Formula & Case & Theory & Remark & Core-level I 3d5/2 binding-energy shift (relative to I bonded to Ti in gaseous titanium tetraiodide, after adding the adsorbate-free surface's work function) [eV] \\
\hline
pristine Mo(110) & I atom (in I3Ti; bonded to Ti, and to 3 Mo of the surface; one of 3 alike) of reacted TiI4 (split into I3Ti (on Mo) and I (on Mo)), adsorbed at a surface density of 0.89 × 10¹⁴ per cm² & RPBE ΔSCF on r²SCAN+rVV10 geometries & not checked against measurements; other products may be lower & -1.12 \\